First-principles data

Compound & System & Functional & Remark & Result \\
\hline
aqueous cleavage of the Si-O bond of Si(CH3)3-OSi(OH)3 (a cluster model of a silylated oxide or low-k film) by water (helped by HF) & direct mechanism with no adduct intermediate, 3 additional explicit waters, etchant concentration 1 mol/L & PBE0-D3(BJ)/SMD//B3LYP-D4 & this method missed its lab check & Gibbs free energy of the reactant complex relative to the separated reactants at 25 °C 18.7 kJ mol⁻¹; Gibbs energy of the transition state relative to the separated reactants (Si-O forms, Si-O breaks and H transfer, 25 °C) 109.4 kJ/mol; G$_{rel}$ of the product complex (25 °C, reference: infinitely separated reactants) 33.8 kJ mol⁻¹ \\
SiF$_{3}$-NH$_{2}$ + H$_{3}$O⁺ acid hydrolysis reaction in water (Si–N cleavage, silicon nitride cluster model) & plus 3 explicit H2O, etchant conc. 1 M, proceeding associatively & ωB97M-V/SMD//B3LYP-D4 & this method missed its lab check; probably too high, as the hydronium must stay beside the bond & Gibbs free energy of the reactant complex relative to the separated reactants at 25 °C 37.4 kJ mol⁻¹; ΔG‡(TS1) vs. separated reactants (Si–O formation + H transfer, 25 °C) 54.3 kJ mol⁻¹; ΔG(INT1, adduct) at 25 °C relative to separated reactants 37.6 kJ mol⁻¹; Gibbs free energy change from the separated reactants to the second intermediate, an adduct, at 25 °C -13.0 kJ mol⁻¹; G$_{rel}$ of the 3rd intermediate (adduct, T = 25 °C, zero at isolated reactants) -26.4 kJ mol⁻¹; Gibbs energy of the fourth transition state relative to the separated reactants (Si-N breaks and 3 H transfers, 25 °C) 20.2 kJ/mol \\
the aqueous cleavage of the Ge-O bond of GeH2(SiH3)-OH (a cluster model of SiGe) by H3PO4 & 3 further explicit waters, etchant at 1 mol/L, associative path & ωB97M-V/C-PCM//B3LYP-D4 & this method missed its lab check & Gibbs free energy of the reactant complex relative to the separated reactants at 25 °C 21.5 kJ mol⁻¹; ΔG‡(TS1) vs. separated reactants (Ge–O formation + H transfer, 25 °C) 50.8 kJ mol⁻¹; ΔG(separated reactants → intermediate adduct) at 25 °C 1.8 kJ mol⁻¹; G$_{rel}$ of the product complex (25 °C, reference: infinitely separated reactants) -6.5 kJ mol⁻¹ \\
Ge-Si bond oxidation in an aqueous medium with HO$_{2}$⁻ as the oxidant (SiGe represented by a GeH(GeH$_{3}$)$_{2}$-SiH$_{3}$ cluster) & stepwise oxidative pathway, 1 M etchant, 3 added explicit waters & r2SCAN-D4/SMD//B3LYP-D4 & this method missed its lab check & Gibbs free energy of the reactant complex relative to the separated reactants at 25 °C 17.1 kJ mol⁻¹; Gibbs free energy of the first transition state (Si-O bond formation) relative to the separated reactants at 25 °C 31.5 kJ mol⁻¹; free energy of INT1 (bond still intact) relative to isolated reactants at 25 °C 17.2 kJ mol⁻¹; G$_{IM2}$ − ΣG(isolated reactants) at 25 °C (bond-cleaved intermediate with the vacated site unoccupied) 12.7 kJ mol⁻¹; Gibbs energy of the third transition state relative to the separated reactants (Ge-O forms and O-O breaks, 25 °C) 23.7 kJ/mol; G$_{rel}$ of the product complex (25 °C, reference: infinitely separated reactants) -406.8 kJ mol⁻¹ \\
the aqueous cleavage of the As-O bond of As(OH)2-OAs(OH)2 (a cluster model of the native oxide of a III-V compound of As) by water & 3 further explicit waters, in pure water, associative path & LC-ωPBE-D3(BJ)/SMD//B3LYP-D4 & this method missed its lab check & Gibbs free energy of the reactant complex relative to the separated reactants at 25 °C 16.3 kJ mol⁻¹; ΔG(separated reactants → intermediate adduct) at 25 °C 86.6 kJ mol⁻¹; G$_{rel}$ of the product complex (25 °C, reference: infinitely separated reactants) 10.4 kJ mol⁻¹ \\
oxidation of the Si–C bond in low-k OSG (modeled as a Si(OH)$_{3}$-CH$_{3}$ cluster) by H$_{2}$O$_{2}$ in water & stepwise oxidative pathway, 1 M etchant, 3 added explicit waters & DLPNO-CCSD(T)/CBS//B3LYP-D4 plus ωB97M-V/SMD solvation & this method missed its lab check & Gibbs free energy of the reactant complex relative to the separated reactants at 25 °C 23.2 kJ mol⁻¹; ΔG(separated reactants → intermediate adduct) at 25 °C 113.4 kJ mol⁻¹; Gibbs energy of the second transition state relative to the separated reactants (C-O forms, Si-C breaks and O-O breaks, 25 °C) 170.5 kJ/mol; G$_{rel}$ of the product complex (25 °C, reference: infinitely separated reactants) -322.8 kJ mol⁻¹ \\
aqueous oxidation of the Si-Si bond of SiH(OH)-SiH2 in the ring SiH(OH)(SiH2)3 (a cluster model of amorphous silicon) by peracetic acid & stepwise oxidative pathway, 1 M etchant, 3 added explicit waters & PBE0-D3(BJ)/SMD//B3LYP-D4 & this method missed its lab check & Gibbs free energy of the reactant complex relative to the separated reactants at 25 °C 20.3 kJ mol⁻¹; ΔG(separated reactants → intermediate adduct) at 25 °C 56.0 kJ mol⁻¹; relative free energy ΔG of transition state 2 (Si–O formation with rupture of Si–Si and O–O) at 25 °C with the separated reactants taken as zero 64.5 kJ mol⁻¹; G$_{rel}$ of the product complex (25 °C, reference: infinitely separated reactants) -517.0 kJ mol⁻¹ \\
the aqueous cleavage of the Si-N bond of SiF3-N(SiH3)2 (a cluster model of silicon nitride) by OH⁻ & 3 further explicit waters, etchant at 1 mol/L, associative path & PBE0-D3(BJ)/SMD//B3LYP-D4 & this method missed its lab check & Gibbs free energy of the reactant complex relative to the separated reactants at 25 °C 35.0 kJ mol⁻¹; ΔG(INT1, adduct) at 25 °C relative to separated reactants -72.0 kJ mol⁻¹; G$_{rel}$(TS2) at 25 °C (Si–O bond making, isolated reactants = 0) -24.6 kJ mol⁻¹; Gibbs free energy change from the separated reactants to the second intermediate, an adduct, at 25 °C -28.5 kJ mol⁻¹; TS3 free energy relative to infinitely separated reactants (Si–N scission with 2 H transfers, T = 25 °C) 10.2 kJ mol⁻¹; G$_{rel}$ of the product complex (25 °C, reference: infinitely separated reactants) -87.0 kJ mol⁻¹ \\
Si-O cleavage by aqueous acetic acid in a Si(OH)$_{2}$F-OSi(OH)$_{3}$ cluster representing SiO$_{2}$ & plus 3 explicit H2O, etchant conc. 1 M, proceeding associatively & ωB97M-V/SMD//B3LYP-D4 & this method missed its lab check & Gibbs free energy of the reactant complex relative to the separated reactants at 25 °C 6.4 kJ mol⁻¹; Gibbs free energy of the first transition state (Si-O bond formation) relative to the separated reactants at 25 °C 33.7 kJ mol⁻¹; ΔG(INT1, adduct) at 25 °C relative to separated reactants 31.8 kJ mol⁻¹; ΔG of TS2 vs. separated reactants (H transfer, 25 °C) 68.6 kJ mol⁻¹; Gibbs free energy change from the separated reactants to the second intermediate, an adduct, at 25 °C 66.5 kJ mol⁻¹; G(TS3, Si-O breaking) − ΣG(isolated reactants) at 25 °C 70.9 kJ mol⁻¹ \\
scission of the Si-N bond of Si(NH2)3-NHSi(OH)3 (a Si3N4 model cluster) by OH⁻ in aqueous solution & microsolvated by 3 extra waters, 1 mol/L etchant, associative route & PBE0-D3(BJ)/SMD//B3LYP-D4 & this method missed its lab check & Gibbs free energy of the reactant complex relative to the separated reactants at 25 °C -5.0 kJ mol⁻¹; ΔG‡(TS1) vs. separated reactants (Si–O formation + H transfer, 25 °C) 45.9 kJ mol⁻¹; ΔG(INT1, adduct) at 25 °C relative to separated reactants 33.9 kJ mol⁻¹; Gibbs free energy change from the separated reactants to the second intermediate, an adduct, at 25 °C -10.6 kJ mol⁻¹; relative free energy of TS3 (2 H transfers, 25 °C, isolated reactants = 0) 14.7 kJ mol⁻¹; G$_{rel}$ of the 3rd intermediate (adduct, T = 25 °C, zero at isolated reactants) -5.7 kJ mol⁻¹ \\
aqueous cleavage of the Ge-Si bond of Ge(OSiH3)(SiH3)2-SiH3 (a cluster model of SiGe under its native oxide) by HF & direct mechanism with no adduct intermediate, 3 additional explicit waters, etchant concentration 1 mol/L & r2SCAN-D4/SMD//B3LYP-D4 & this method missed its lab check & Gibbs free energy of the reactant complex relative to the separated reactants at 25 °C 30.0 kJ mol⁻¹; ΔG(TS) vs. isolated reactants at 25 °C (Ge–F formation, Ge–Si scission, 3 H transfers) 150.5 kJ mol⁻¹; G$_{rel}$ of the product complex (25 °C, reference: infinitely separated reactants) 9.8 kJ mol⁻¹ \\
rupture of the Si–Cl bond of the post-halogen-etch silicon model cluster Si(SiH$_{3}$)$_{3}$–Cl by HF(aq) & plus 3 explicit H2O, etchant conc. 1 M, proceeding associatively & ωB97M-V/C-PCM//B3LYP-D4 & this method missed its lab check & Gibbs free energy of the reactant complex relative to the separated reactants at 25 °C 28.9 kJ mol⁻¹; Gibbs free energy of the first transition state (Si-F bond formation) relative to the separated reactants at 25 °C 38.6 kJ mol⁻¹; ΔG(separated reactants → intermediate adduct) at 25 °C 26.8 kJ mol⁻¹; G$_{rel}$ of the product complex (25 °C, reference: infinitely separated reactants) 5.6 kJ mol⁻¹ \\
the aqueous cleavage of the Si-O bond of Si(OH)3-OGe(OH)3 (a cluster model of SiGe's oxide) by F⁻ & 3 further explicit waters, etchant at 1 mol/L, associative path & PBE0-D3(BJ)/SMD//B3LYP-D4 & this method missed its lab check & Gibbs free energy of the reactant complex relative to the separated reactants at 25 °C -2.8 kJ mol⁻¹; Gibbs free energy of the first transition state (Si-F bond formation) relative to the separated reactants at 25 °C 36.7 kJ mol⁻¹; ΔG(separated reactants → intermediate adduct) at 25 °C 15.1 kJ mol⁻¹; ΔG of TS2 vs. separated reactants (Si–O cleavage, 25 °C) 49.9 kJ mol⁻¹; G$_{rel}$ of the product complex (25 °C, reference: infinitely separated reactants) 14.7 kJ mol⁻¹ \\
GeH$_{2}$(SiH$_{3}$)-SiH$_{3}$ + H$_{2}$SO$_{5}$ reaction in water (Ge–Si bond oxidation, cluster model of SiGe) & microsolvated by 3 additional waters, 1 M etchant with its components preassociated, oxidation in a single step & PBE0-D3(BJ)/SMD//B3LYP-D4 & this method missed its lab check & Gibbs free energy of the reactant complex relative to the separated reactants at 25 °C 30.3 kJ mol⁻¹; Gibbs energy of the transition state relative to the separated reactants (Ge-O forms, Si-O forms, Ge-Si breaks, O-O breaks and 2 H transfers, 25 °C) 108.9 kJ/mol; G$_{rel}$ of the product complex (25 °C, reference: infinitely separated reactants) -401.8 kJ mol⁻¹ \\
the aqueous oxidation of the Si-H bond of Si(OH)3-H by HO2⁻ & 3 further explicit waters, etchant at 1 mol/L, multistep oxidation & DLPNO-CCSD(T)/CBS//B3LYP-D4 plus ωB97M-V/SMD solvation & this method missed its lab check & Gibbs free energy of the reactant complex relative to the separated reactants at 25 °C -8.7 kJ mol⁻¹; Gibbs free energy of the first transition state (Si-O bond formation) relative to the separated reactants at 25 °C 17.7 kJ mol⁻¹; ΔG(separated reactants → intermediate adduct) at 25 °C 2.5 kJ mol⁻¹; relative Gibbs energy of TS2 at 25 °C (forming H-O, breaking Si-H and O-O, transferring H, separated reactants = 0) 40.4 kJ mol⁻¹; G$_{rel}$ of the product complex (25 °C, reference: infinitely separated reactants) -461.7 kJ mol⁻¹ \\
the aqueous cleavage of the Ge-O bond of GeH3-OH by F⁻ & 3 further explicit waters, etchant at 1 mol/L, associative path & DLPNO-CCSD(T)/CBS//B3LYP-D4 plus ωB97M-V/SMD solvation & this method missed its lab check & Gibbs free energy of the reactant complex relative to the separated reactants at 25 °C 29.3 kJ mol⁻¹; ΔG(separated reactants → intermediate adduct) at 25 °C 46.2 kJ mol⁻¹; G$_{rel}$ of the product complex (25 °C, reference: infinitely separated reactants) 46.3 kJ mol⁻¹ \\
the aqueous cleavage of the Si-O bond of SiF3-OSO2OH (a cluster model of SiO2 in sulfuric acid) by HF & 3 further explicit waters, etchant at 1 mol/L, associative path & PBE0-D3(BJ)/SMD//B3LYP-D4 & this method missed its lab check & Gibbs free energy of the reactant complex relative to the separated reactants at 25 °C -42.2 kJ mol⁻¹; free energy of TS1 with respect to the isolated reactants at 25 °C (Si–F formation with 2 H transfers) -19.3 kJ mol⁻¹; ΔG(separated reactants → intermediate adduct) at 25 °C -56.5 kJ mol⁻¹; G$_{rel}$ of the product complex (25 °C, reference: infinitely separated reactants) -56.8 kJ mol⁻¹ \\
aqueous oxidation of the Si-Si bond of SiF-Si at a corner of a ten-atom cage cut from silicon and capped with H, as on a (111) face (a cluster model of silicon) by peracetic acid & stepwise oxidative pathway, 1 M etchant, 3 added explicit waters & ωB97M-V/SMD//B3LYP-D4 & this method missed its lab check & Gibbs free energy of the reactant complex relative to the separated reactants at 25 °C 22.3 kJ mol⁻¹; ΔG(separated reactants → intermediate adduct) at 25 °C 68.9 kJ mol⁻¹; ΔG‡ of TS2 for Si–O formation with Si–Si cleavage, O–O cleavage and H transfer at 25 °C, measured from the separated reactants 85.5 kJ mol⁻¹; G$_{rel}$ of the product complex (25 °C, reference: infinitely separated reactants) -478.9 kJ mol⁻¹ \\
aqueous cleavage of the B-N bond of B(OH)2-NHB(NH2)2 (a cluster model of boron nitride) by F⁻ & plus 3 explicit H2O, etchant conc. 1 M, proceeding associatively & DLPNO-CCSD(T)/CBS//B3LYP-D4 plus ωB97M-V/SMD solvation & this method missed its lab check & Gibbs free energy of the reactant complex relative to the separated reactants at 25 °C 27.3 kJ mol⁻¹; Gibbs free energy of the first transition state (B-F bond formation) relative to the separated reactants at 25 °C 76.2 kJ mol⁻¹; ΔG(INT1, adduct) at 25 °C relative to separated reactants 51.8 kJ mol⁻¹; ΔG of TS2 vs. separated reactants (H transfer, 25 °C) 75.1 kJ mol⁻¹; Gibbs free energy change from the separated reactants to the second intermediate, an adduct, at 25 °C 65.4 kJ mol⁻¹; TS3 free energy referenced to the free reactants (H transfer, 25 °C) 76.4 kJ mol⁻¹ \\
the aqueous cleavage of the Si-O bond of Si(OPO(OH)2)(OSiH3)2-OSiH3 (a cluster model of SiO2) by water & 3 further explicit waters, in pure water, associative path & ωB97M-V/SMD//B3LYP-D4 & this method missed its lab check & Gibbs free energy of the reactant complex relative to the separated reactants at 25 °C -17.9 kJ mol⁻¹; Gibbs free energy of the first transition state (Si-O bond formation) relative to the separated reactants at 25 °C 23.5 kJ mol⁻¹; ΔG(INT1, adduct) at 25 °C relative to separated reactants 22.0 kJ mol⁻¹; ΔG of TS2 vs. separated reactants (H transfer, 25 °C) 29.3 kJ mol⁻¹; Gibbs free energy change from the separated reactants to the second intermediate, an adduct, at 25 °C 24.2 kJ mol⁻¹; G$_{rel}$ of the 3rd intermediate (adduct, T = 25 °C, zero at isolated reactants) 36.7 kJ mol⁻¹ \\
F⁻-assisted hydrolysis of the Si–O bond in Si(OSiH$_{3}$)$_{2}$F-OSiH$_{3}$ (SiO$_{2}$ cluster model) in aqueous solution & plus 3 explicit H2O, etchant conc. 1 M, proceeding associatively & ωB97M-V/C-PCM//B3LYP-D4 & this method missed its lab check & Gibbs free energy of the reactant complex relative to the separated reactants at 25 °C 28.3 kJ mol⁻¹; Gibbs free energy of the first transition state (Si-O bond formation) relative to the separated reactants at 25 °C 48.4 kJ mol⁻¹; ΔG(INT1, adduct) at 25 °C relative to separated reactants 35.8 kJ mol⁻¹; Gibbs energy ΔG at 25 °C of transition state 2 (2 hydrogen transfers) referenced to infinitely separated reactants 46.0 kJ mol⁻¹; Gibbs free energy change from the separated reactants to the second intermediate, an adduct, at 25 °C 34.2 kJ mol⁻¹; Gibbs free energy of TS3 (Si-O bond cleavage and H transfer) relative to the separated reactants at 25 °C 43.3 kJ mol⁻¹ \\
the aqueous cleavage of the Si-O bond of Si(CH(CH3)2)(OH)2-OSiH3 (a cluster model of a low-k film or a silane's monolayer) by acid hydrolysis with H3O⁺ & 3 further explicit waters, etchant at 1 mol/L, associative path & r2SCAN-D4/SMD//B3LYP-D4 & this method missed its lab check; probably too high, as the hydronium must stay beside the bond & Gibbs free energy of the reactant complex relative to the separated reactants at 25 °C 26.3 kJ mol⁻¹; ΔG(separated reactants → intermediate adduct) at 25 °C 94.0 kJ mol⁻¹; G$_{rel}$ of the product complex (25 °C, reference: infinitely separated reactants) 40.5 kJ mol⁻¹ \\
aqueous cleavage of the Si-O bond of Si(CH=CH2)(OH)2-OSiH3 (a cluster model of a low-k film or a silane's monolayer) by F⁻ & plus 3 explicit H2O, etchant conc. 1 M, proceeding associatively & LC-ωPBE-D3(BJ)/SMD//B3LYP-D4 & this method missed its lab check & Gibbs free energy of the reactant complex relative to the separated reactants at 25 °C 20.0 kJ mol⁻¹; Gibbs free energy of the first transition state (Si-F bond formation) relative to the separated reactants at 25 °C 50.9 kJ mol⁻¹; ΔG(separated reactants → intermediate adduct) at 25 °C 42.8 kJ mol⁻¹; ΔG of TS2 vs. separated reactants (Si–O cleavage, 25 °C) 69.8 kJ mol⁻¹; G$_{rel}$ of the product complex (25 °C, reference: infinitely separated reactants) 40.0 kJ mol⁻¹ \\
H3O⁺-assisted cleavage of the Si–N bond of SiF3-NHSi(OH)3 (a Si3N4 model cluster) by HF in water & microsolvated by 3 additional H2O, c(preassociated etchant) = 1 mol/L, associative path & PBE0-D3(BJ)/SMD//B3LYP-D4 & this method missed its lab check & Gibbs free energy of the reactant complex relative to the separated reactants at 25 °C 18.8 kJ mol⁻¹; ΔG‡(TS1) vs. separated reactants (Si–F formation + H transfer, 25 °C) 38.7 kJ mol⁻¹; ΔG(INT1, adduct) at 25 °C relative to separated reactants 19.4 kJ mol⁻¹; ΔG of TS2 vs. separated reactants (H transfer, 25 °C) 25.2 kJ mol⁻¹; Gibbs free energy change from the separated reactants to the second intermediate, an adduct, at 25 °C -16.9 kJ mol⁻¹; G(TS3) − ΣG(isolated reactants) for Si–O bond making with H transfer at 25 °C -2.6 kJ mol⁻¹ \\